Simulation summary

When orthorhombic Al5As4Sb (#44) is calculated with PET-OMAD-S (machine-learned potential), the V/N is 24.0 Å^3/atom.

Experiment gives BeTe (F-43m) a smallest direct gap of 4.2 eV. We ran HSE06+D3(BJ) on rhombohedral beryllium telluride (#166) and found that its calculated smallest direct gap is 3.511 eV.

When Ba3GaO (Pm-3m) is calculated with WC, the V/N is 31.0 Å^3/atom.

When monoclinic Ag2Ga2SSe3 (#5) is calculated with DFT (LDA) (remark: without LO-TO splitting), the maximum zone-center phonon frequency (no LO-TO splitting) is 350 cm-1.

When orthorhombic AgMg4Sc4Zn (#65) is calculated with DFT (PBEsol) (remark: doubtful: it relaxed to a cell whose proportions differ from the given one's by over 8%), the calculated E_gap is 0.00 eV.

When B19 IrW (#51) (ε_biax = +1.6% in the (001) plane, all other strains zero) is calculated with TM, the density of states N(E) averaged over approximately EF ± 0.2 eV is 0.623 states/eV per atom, the average Fermi velocity is 5.642 10⁵ m/s, the strain-induced change in total energy is 20.02 meV/atom and the mean in-plane normal stress in the tension-positive convention is 13.25 GPa.

We ran DFT (r2SCAN) on MnTiF6 (R-3) (remark: without LO-TO splitting) and found that its maximum zone-center phonon frequency (no LO-TO splitting) is 611 cm-1.

Measurements on SnI2 (C2/m) find a band gap of 2.4 eV. When trigonal stannous iodide (#156) is calculated with GW (G0W0 from PBEsol), the calculated E_gap is 2.55 eV.

We ran DFT (r2SCAN) on Heusler Cu2InSc (#225) (ε_biax = +2% in the (001) plane) and found that its density of states N(E) averaged over approximately EF ± 0.2 eV is 0.354 states/eV per atom, its average Fermi velocity is 6.143 10⁵ m/s, its strain-induced change in total energy is 5.528 meV/atom and its mean in-plane normal stress in the tension-positive convention is 2.588 GPa.

When Cd2SiGeN4 (I-4) is calculated with vdW-DF3-opt1, the average electron effective mass is 0.20 m_e.

When tetragonal GeSi (#115) (uniaxially strained by +2% along [100]) is calculated with MACE-MPA-0 (machine-learned potential), the V/N is 21.9 Å^3/atom.

We ran PET-OMat-S (machine-learned potential) on hexagonal AuBaCu (#187) and found that its GH is 18.60 GPa, its Hill-averaged Young's modulus is 48.94 GPa, its elastic tensor component C11 is 73.73 GPa, its elastic tensor component C12 is 42.10 GPa, its elastic tensor component C13 is 28.08 GPa and its elastic tensor component C33 is 60.53 GPa.

We ran DFT (LDA) on HfSn2S2Se4 (P3m1) and found that its calculated smallest direct gap is 0.888 eV.

We ran DFT (PBEsol) on monoclinic Bi2La2PSbY2 (#10) (ε_biax = +2.4% in the (100) plane) (remark: without LO-TO splitting) and found that its maximum zone-center phonon frequency (no LO-TO splitting) is 212 cm-1.

When monoclinic O8P2SrZr (#12) is calculated with DFT (LDA), the heat of formation is -3.18 eV/atom.

We ran DFT (PBEsol) on cubic O8Pb6Si (#216) (lattice parameters set to Sn6SiO8 values) and found that its lowest photon energy hν with α ≥ 10 μm⁻¹ is 2.881 eV, its reflectance at 589 nm is 22.51 %, its refractive index at 589 nm is 2.805, its optical constant k at λ = 589 nm is 0.007, its refractive index at 193 nm is 1.546 and its optical constant k at λ = 193 nm is 1.422.